Calculated properties

With ωB97X-D3(BJ), we obtain for the gas-phase formation of SiHI2CH3 and GaH(CH3)2 from SiH2I2 and Ga(CH3)3 via ligand exchange a singlet TS entropy relative to isolated reactants (T = 298 K, p = 1 bar) of -187.3 J/(mol K) and a zero-point energy correction to the activation enthalpy from separated reactants (singlet pathway) of 10.5 kJ/mol.
Calculations on the reaction of HfF4 with SiHCl3 to form Hf(SiCl3)F3 and HF in the gas phase with ωB97X-D3(BJ) yield a singlet TS entropy relative to isolated reactants (T = 298 K, p = 1 bar) of -149.1 J/(mol K) and a zero-point energy correction to the activation enthalpy from separated reactants (singlet pathway) of -1.5 kJ/mol.
With ωB97X-D3(BJ), we obtain for the gas-phase silylation Mo((CH3)3CN)2Cl2 + SiH4 → Mo((CH3)3CN)2(SiH3)Cl + HCl a singlet TS entropy relative to isolated reactants (T = 298 K, p = 1 bar) of -148.0 J/(mol K) and a zero-point energy correction to the activation enthalpy from separated reactants (singlet pathway) of -1.3 kJ/mol.
With ωB97X-D3(BJ), we obtain for the gas-phase formation of RuCl2F2 and HCl from RuCl3F and HF by protonolysis (remark: a ground state's spin is unsure) an activation entropy at 298 K and 1 bar (from separated reactants, quintet path) of -131.7 J/(mol K) and a zero-point contribution to the activation enthalpy (from separated reactants, quintet path) of -3.9 kJ/mol.
Calculations on the gas-phase formation of Nb(OH)2Cl3 and HCl from Nb(OH)Cl4 and H2O by protonolysis with ωB97X-D3(BJ) yield a singlet TS entropy relative to isolated reactants (T = 298 K, p = 1 bar) of -155.2 J/(mol K) and a zero-point energy correction to the activation enthalpy from separated reactants (singlet pathway) of -2.9 kJ/mol.
With ωB97X-D3(BJ), we obtain for the gas-phase formation of MoO2ClF and BCl2F from MoO2F2 and BCl3 via ligand exchange a singlet TS entropy relative to isolated reactants (T = 298 K, p = 1 bar) of -162.4 J/(mol K) and a zero-point energy correction to the activation enthalpy from separated reactants (singlet pathway) of 1.4 kJ/mol.
Calculations on the gas-phase abstraction Ru(EtCp)(dmpd) + F → Ru(CH3C(CH2)CHC(CH2)CH2)(EtCp) + HF (dmpd: 2,4-dimethylpentadienyl) with ωB97X-D3(BJ) yield a Δ‡S at 298 K and 1 bar (doublet PES, referenced to separated reactants) of -128.6 J/(mol K) and a ZPE(TS) − ΣZPE(isolated reactants) for the doublet path of -12.0 kJ/mol.
Calculations on the gas-phase formation of W(OH)3Cl3 and HCl from W(OH)2Cl4 and H2O by protonolysis with ωB97X-D3(BJ) yield a singlet TS entropy relative to isolated reactants (T = 298 K, p = 1 bar) of -158.1 J/(mol K) and a zero-point energy correction to the activation enthalpy from separated reactants (singlet pathway) of 0.6 kJ/mol.
Calculations on the gas-phase abstraction Cu(P(CH3)3)(acac) + NH2 → Cu(P(CH2)(CH3)2)(acac) + NH3 (acac: acetylacetonate) with ωB97X-D3(BJ) yield a Δ‡S at 298 K and 1 bar (doublet PES, referenced to separated reactants) of -172.5 J/(mol K) and a ZPE(TS) − ΣZPE(isolated reactants) for the doublet path of 4.6 kJ/mol.
Calculations on the gas-phase protolysis PtCl2(CO)2 + H2O2 → Pt(OOH)Cl(CO)2 + HCl with ωB97X-D3(BJ) yield a singlet TS entropy relative to isolated reactants (T = 298 K, p = 1 bar) of -171.6 J/(mol K) and a zero-point energy correction to the activation enthalpy from separated reactants (singlet pathway) of 5.8 kJ/mol.
With ωB97X-D3(BJ), we obtain for the gas-phase abstraction Pt(CH3)3Cp + CH3 → Pt(CH2)(CH3)2Cp + CH4 a Δ‡S at 298 K and 1 bar (doublet PES, referenced to separated reactants) of -138.8 J/(mol K) and a ZPE(TS) − ΣZPE(isolated reactants) for the doublet path of -2.5 kJ/mol.
Calculations on the gas-phase formation of MoH2(O)2 and SiH3Cl from MoH(O)2Cl and SiH4 via ligand exchange with ωB97X-D3(BJ) yield a singlet TS entropy relative to isolated reactants (T = 298 K, p = 1 bar) of -144.3 J/(mol K) and a zero-point energy correction to the activation enthalpy from separated reactants (singlet pathway) of 7.8 kJ/mol.
Calculations on the gas-phase abstraction Mo(PhMe)2 + CH3 → Mo(cyclo[C(CH2)CHCHCHCHCH])(PhMe) + CH4 with ωB97X-D3(BJ) yield a Δ‡S at 298 K and 1 bar (doublet PES, referenced to separated reactants) of -135.1 J/(mol K) and a ZPE(TS) − ΣZPE(isolated reactants) for the doublet path of -2.1 kJ/mol.
With ωB97X-D3(BJ), we obtain for the gas-phase protolysis Ta((CH3)3CN)(N(CH3)2)3 + (CH3)3CNH2 → Ta((CH3)3CNH)((CH3)3CN)(N(CH3)2)2 + HN(CH3)2 a singlet TS entropy relative to isolated reactants (T = 298 K, p = 1 bar) of -200.1 J/(mol K) and a zero-point energy correction to the activation enthalpy from separated reactants (singlet pathway) of -5.0 kJ/mol.
Calculations on the gas-phase formation of SnH(CH3)3 and CH3SiH2SiH3 from Sn(CH3)4 and Si2H6 via ligand exchange with ωB97X-D3(BJ) yield a singlet TS entropy relative to isolated reactants (T = 298 K, p = 1 bar) of -156.3 J/(mol K) and a zero-point energy correction to the activation enthalpy from separated reactants (singlet pathway) of 5.2 kJ/mol.
With ωB97X-D3(BJ), we obtain for the gas-phase protolysis of the hafnium complex Hf(N(CH3)2)4 by N2H4 to give Hf(N(CH3)2)3(NH2NH) + HN(CH3)2 a singlet TS entropy relative to isolated reactants (T = 298 K, p = 1 bar) of -202.2 J/(mol K) and a zero-point energy correction to the activation enthalpy from separated reactants (singlet pathway) of -0.2 kJ/mol.